Simulation summary

compound	symmetry	case	theory	excess relaxation volume of the pair over the two separated defects combined [Å^3]	greatest distance moved by a host atom [Å]	QTAIM atomic charge q(Mn) [e]	minimum Mn-Cu distance [Å]	Mn off-site displacement [Å]	QTAIM atomic charge q(Ru) [e]
Cu	Fm-3m	Mn-Ru pair (Mn on Cu's site and Ru on Cu's site), 108-site supercell, 4.39 Å apart, on lattice sites 4.37 Å apart, sharing 2 host neighbours, parallel moments	r2SCAN meta-GGA	-0.1	0.04	0.72	2.55	0.01	-0.26